With r2SCAN+rVV10, we obtain for PtS2 (platinum sulfide) (space group P63mc, hexagonal) a Voigt–Reuss–Hill shear modulus of 30.59 GPa, a Hill-averaged Young's modulus of 76.55 GPa, an elastic constant C11 of 188.5 GPa, an elastic constant C12 of 65.00 GPa and an elastic constant C13 of 22.16 GPa.
Calculations on Sn2Ge3Se2Te3 (space group R-3m) with PET-OMat-S (machine-learned potential) yield a Voigt–Reuss–Hill shear modulus of 26.26 GPa, a Hill-averaged Young's modulus of 66.10 GPa, an elastic constant C11 of 76.97 GPa, an elastic constant C12 of 23.78 GPa, an elastic constant C13 of 35.42 GPa and an elastic constant C33 of 67.89 GPa.
Calculations on Hf2CAs (space group P63/mmc, hexagonal) with SevenNet-0 (machine-learned potential) yield a Voigt–Reuss–Hill shear modulus of 72.53 GPa, a Hill-averaged Young's modulus of 190.0 GPa, an elastic constant C11 of 237.2 GPa, an elastic constant C12 of 116.1 GPa, an elastic constant C13 of 133.4 GPa and an elastic constant C33 of 266.9 GPa.
With PET-MAD-S 1.6 (machine-learned potential), we obtain for SrMg2PbGe (strontium magnesium lead germanide) (space group I4mm, tetragonal) a Voigt–Reuss–Hill shear modulus of 26.19 GPa, a Hill-averaged Young's modulus of 64.71 GPa, an elastic constant C11 of 85.33 GPa, an elastic constant C12 of 10.80 GPa, an elastic constant C13 of 24.07 GPa and an elastic constant C33 of 78.71 GPa.
Calculations on MgGa2SiN4 (space group Pmm2) with DFT (PBEsol) yield a Voigt–Reuss–Hill shear modulus of 97.10 GPa, a Hill-averaged Young's modulus of 246.0 GPa, a ν_H of 0.267, a longitudinal sound speed in the polycrystalline material of 8.106 km/s and an aggregate shear-wave velocity V_S of 4.572 km/s.
With PET-OMat-S (machine-learned potential), we obtain for CsHg2AlTe4 (cesium mercury aluminum telluride) (space group I222, orthorhombic) a Voigt–Reuss–Hill shear modulus of 5.06 GPa, a Hill-averaged Young's modulus of 12.81 GPa, a ν_H of 0.265, a longitudinal sound speed in the polycrystalline material of 1.734 km/s, an aggregate shear-wave velocity V_S of 0.980 km/s and a Debye temperature (elastic) of 93.23 K.
Calculations on the La-Zn-Cu compound La2Zn2Cu (space group C2/m, monoclinic) with PET-MAD-S 1.6 (machine-learned potential) (remark: doubtful: it relaxed to a cell whose proportions differ from the given one's by over 8%) yield a Voigt–Reuss–Hill shear modulus of 15.00 GPa, a Hill-averaged Young's modulus of 40.79 GPa, a ν_H of 0.360, a longitudinal sound speed in the polycrystalline material of 3.180 km/s, an aggregate shear-wave velocity V_S of 1.488 km/s and a Debye temperature (elastic) of 175.0 K.
Calculations on the Ta-Nb-Ni-Al compound TaNb2Ni2Al7 (space group Cm, monoclinic) with PET-OMat-S (machine-learned potential) yield a Voigt–Reuss–Hill shear modulus of 78.84 GPa, a Hill-averaged Young's modulus of 197.8 GPa, a ν_H of 0.255, a longitudinal sound speed in the polycrystalline material of 6.259 km/s, an aggregate shear-wave velocity V_S of 3.592 km/s and a Debye temperature (elastic) of 479.1 K.